Compound	Space group	System	Method	net spin moment [μ_B/atom]
MnSn2	I4/mcm, no. 140	parallel spin configuration	PBEsol	0.66